Computed values

Formula & Space group & System & Method & Remark & Result & lab value \\
\hline
TiO2 & P4_2/nmc & - & GW (G0W0@PBE) & - & calculated direct gap Eg,dir 3.943 eV & TiO2 (anatase, I41/amd): smallest direct gap 3.5 eV \\
Ba2BiNbO6 & I4/m & - & r2SCAN & - & atomic volume 16 A^3/atom & - \\
face-centered cubic Cu & - & - & CHGNet 0.3.0 (machine-learned potential) & - & compression modulus 171 GPa & bulk modulus 140 GPa (293 K, soft) \\
SiCO4 & P4/nbm & - & PBE & - & effective mass of electrons 0.28 mₑ & - \\
zinc-blende GaP & F-43m & -1% biaxial strain in the (001) plane & PBE & - & static k value 13 & unstrained GaP (cubic, F-43m): static permittivity 11.1 \\
Pd2TeSeS2 & Pc & +1.2% uniaxial strain along [001] & PET-MAD-S 1.6 (machine-learned potential) & - & atomic volume 23 A^3/atom & - \\
AuSb & - & two-dimensional structure, same cell size and shape as InSb & PBEsol & - & mean density of states in a window of roughly ±0.2 eV centred on EF 0.801 states/eV per atom & - \\
Rb2MnSe2 & Ibam & strained +1.8% in shear between [010] and [100] & PBE & - & ⟨dNN⟩ 2.948 Å; d_min(Rb–first shell) 3.501 Å; first-shell Rb bond distance (max.) 4.154 Å & - \\
Li2HfCoP2 & P-4m2 & - & WC & - & ΔEf -0.7 eV atom⁻¹ & - \\
In4Ga3AlN8 & Pm & - & LDA & doubtful: it includes the strain energy of another functional's geometry & ΔEf -0.5 eV atom⁻¹ & - \\
EuReSbBi & I4/mmm & - & PBEsol & - & magnetic moment 1.7 μ_B/atom & - \\
Li6CuZn & P-6m2 & - & r2SCAN & - & mean density of states in a window of roughly ±0.2 eV centred on EF 0.372 states/eV per atom & - \\
CdSiCS & P3m1 & uniaxially strained by -0.5% along [0001] & HSE06 & - & calculated electronic band gap 1.6 eV & - \\
BaFCl & F-43m & 2 GPa & r2SCAN & - & calculated direct gap Eg,dir 6.929 eV & - \\
MoSSe & P-3m1 & - & PBE+D3(BJ) & - & ΔEf -0.8 eV atom⁻¹ & - \\
In5AlP4As2 & P3m1 & -1% biaxial strain in the (0001) plane & r2SCAN & - & cell length a 4.121 Å; c-axis lattice parameter 20.64 Å; mass density 4.784 g/cm^3; ⟨dNN⟩ 2.513 Å; d_min(Al–first shell) 2.371 Å; first-shell Al bond distance (max.) 2.501 Å & - \\
KZnLaH6 & P3m1 & strained +1.5% in shear between [0001] and [1-100] & PET-MAD-S 1.6 (machine-learned potential) & - & E_strain 0.381 meV atom⁻¹; shear component of the stress tensor 0.741 GPa & - \\
InCrF5 & Cmcm & - & PBE+U & - & ΔEf -2.8 eV atom⁻¹ & - \\
MnTi3O7 & P2_1/m & - & PBE+U & - & max. atomic spin moment ms 4.630 Bohr magnetons & - \\
MgGeN2 & P3m1 & (0001) plane strained biaxially by +1% & MACE-MPA-0 (machine-learned potential) & - & atomic volume 13 A^3/atom & - \\
ordered Cd0.2Hg0.8S & I-4m2 & uniaxially strained by +1.5% along [110] & PBE & - & average transverse strain -0.632 % & - \\
In2GaSb3 & C222 & - & PBE & - & energy relative to the ordered I-4m2 structure -2.569 meV atom⁻¹ & - \\
RuCo & R-3m & - & PET-OMat-S (machine-learned potential) & not the ground state & atomic volume 12 A^3/atom & - \\
LiWO2 & R-3m & - & PBE & - & density of states at the Fermi energy 0.208 states/eV per atom; ⟨vF⟩ 8.217 10⁵ m/s & - \\
WTi2VS8 & Cmm2 & - & LDA & - & atomic volume 18 A^3/atom & - \\
TiPdSn & F-43m & same cell size and shape as HfPdSn & optB88-vdW & - & G_VRH 36.96 GPa; Young's modulus E in the Hill approximation 96.23 GPa; elastic constant C11 118.2 GPa; elastic constant C12 62.37 GPa; elastic constant C44 44.58 GPa & - \\
quadruple perovskite CaCu3Ti4O12 & - & (001) plane strained biaxially by +0.75% & PBE & - & mass density 4.862 g/cm^3; ⟨dNN⟩ 2.015 Å; d_min(Ca–first shell) 2.614 Å; first-shell Ca bond distance (max.) 2.637 Å; lattice strain Δd/d0 of the (001) planes -0.472 % & - \\
ordered Sn0.5Ge0.25Si0.25 & P3m1 & (0001) plane strained biaxially by +0.75% & HSE06 & - & calculated electronic band gap 0.0 eV & - \\
ordered Sn0.5Ge0.5O2 & Cmmm & 2.5 GPa & rev-vdW-DF2 & - & atomic volume 11 A^3/atom & - \\
delafossite CuAlO2 & R-3m & - & r2SCAN & - & effective mass of electrons 0.72 mₑ & - \\
rock-salt LaSb & - & - & revPBE+D3(BJ)-ATM & doubtful & mean density of states in a window of roughly ±0.2 eV centred on EF 0.144 states/eV per atom & - \\
TaGeSi & Pmc2_1 & same cell size and shape as MoGeSi & PBEsol & - & calculated electronic band gap 0.0 eV & unstrained TaGeSi (phase not stated): band gap 0 eV (metallic, no gap) \\